Formula, Functional, Remark, Separation work [J m-2]
Fm-3m TiN(100) on I41/amd YPO4(110), r2SCAN+rVV10, this method failed a lab check: work of separation, 0.809